Formula	Space group	System	Theory	Result
LaMnN2	Pmmn	-	r2SCAN	elastic shear modulus 93 GPa; tensile modulus 235 GPa
PaN	Fm-3m	(100) surface	r2SCAN	E_surf 1.90 J m⁻²
wurtzite-stannite Cu2CdGeS4	Pmn21	-	r2SCAN, of the electrons alone, at long wavelengths	optical birefringence 0.128; n 2.797
Na2AuSb	Cmcm	-	perturbation theory (r2SCAN)	electronic contribution to the dielectric constant as entered in AMSET 13.1
NaZn2Al4	Cmmm	-	r2SCAN	magnetic moment 0.00 μ_B/atom
BeSnP2	I-42d	-	Boltzmann equation in r2SCAN+rVV10	coherence fraction κ_C/(κ_P + κ_C) at room temperature from r2SCAN BTE calculations 0.37 %; ratio of largest to smallest principal lattice thermal conductivity at room temperature from the phonon Boltzmann equation at the r²SCAN level 1.12; r2SCAN BTE phonon thermal conductivity κ_ph in the direction of poorest heat conduction at room temperature 32.57 W m-1 K-1; mean relative spectral width of the phonon modes at room temperature from Boltzmann transport theory at the r²SCAN level 0.29 %; orientation-averaged phonon thermal conductivity at room temperature from r²SCAN Boltzmann transport calculations 35.14 W m-1 K-1
Cu2InAlS4	I-4	-	Boltzmann equation in r2SCAN	coherence fraction κ_C/(κ_P + κ_C) at room temperature from r2SCAN BTE calculations 2.00 %; ratio of largest to smallest principal lattice thermal conductivity at room temperature from the phonon Boltzmann equation at the r²SCAN level 1.09; r2SCAN phonon thermal conductivity κ_ph in the direction of poorest heat conduction at room temperature 6.00 W m-1 K-1; mean relative spectral width of the phonon modes at room temperature from Boltzmann transport theory at the r²SCAN level 3.60 %; orientation-averaged phonon thermal conductivity at room temperature from r²SCAN Boltzmann transport calculations 6.34 W m-1 K-1
YPdAu2	Pmmn	-	r2SCAN	heat of formation -0.81 eV per atom
Sr2Ni	Pnma	wavelength: 633, thickness: 10	r2SCAN+rVV10, for the best-conducting or the mean polarisation	lowest plasmon energy for the electric field along the most conductive direction or averaged over directions 5.82 eV
TiTa6Mo5(100) slab	Cmmm	-	r2SCAN+rVV10	E_surf 3.04 J m⁻²
hexagonal WSi2	P6222	-	r2SCAN	magnetic moment 0.00 μ_B/atom
La2InTe	Cmcm	-	r2SCAN	fully quasi-harmonic mean linear thermal expansivity at room temperature computed with r2SCAN 12.2 ×10⁻⁶ K⁻¹; absolute ratio of negative- to positive-Grüneisen mode contributions to thermal expansion at room temperature, calculated with r²SCAN 0.00 %